DFT results

Formula & Space group & Functional & Density of states at the Fermi level with spin-orbit coupling [per eV per atom] \\
\hline
Co2AuAl3 & P4/mmm, #123 & DFT (r2SCAN) & 0.24 \\